DFT results

- hcp gold(11-20) slab, film thickness 8.5 Å: GGA-PBEsol (remark: doubtful) surface energy 1.1 J/m²; vs experimental value: Au (Fm-3m): mean surface energy = 1.41 J/m² (at melting point, in vacuum, zero creep)
- MoRh2Al (P4/mmm): HSE density of states within about 0.2 eV of the Fermi energy 0.228 states/eV per atom, average electron speed at the Fermi level 8.047 10⁵ m/s
- ordered Ti2Ga0.5Al0.5N (P-6m2, hexagonal), neutral V_Al, 32 atoms per supercell: r²SCAN mean outward relaxation of the nearest neighbours around the defect -0.011 Å, largest atomic shift in the host crystal 0.051 Å
- Sn3HgSbAs(001) slab (P21/m, monoclinic), film thickness 8.9 Å: PBEsol+D3(BJ) density of states within about 0.2 eV of the Fermi energy 0.506 states/eV per atom
- Al9Mn2Ba (P6/mmm, hexagonal): r²SCAN density of states within about 0.4 eV of the Fermi energy 0.322 states/eV per atom, spin polarisation near the Fermi level -41.33 %, largest single-site spin moment (m_max) 2.047 μB
- Bi2Sb2Ga2Te9, Ge substituting for Sb in a sheet, 1 in 4: GGA-PBEsol substitutional energy 0.6 eV
- Hf5NbIn2 (I4/mmm), (100) surface, 8.7 Å film: GGA-PBEsol density of states within about 0.2 eV of the Fermi energy 1.142 states/eV per atom
- Fe3Co5 (R-3m), neutral Fe vacancy (site 2 of 2), 32-atom cell, Fe-rich: GGA-PBEsol defect formation enthalpy ΔHf 1.7 eV